DFT results

Ge3SSeTe in Cm, neutral S antisite on the Se site (SSe), vs. pure elements, 24 atoms/cell; LDA (remark: doubtful: it includes the strain energy of another functional's geometry); defect formation energy -0.1 eV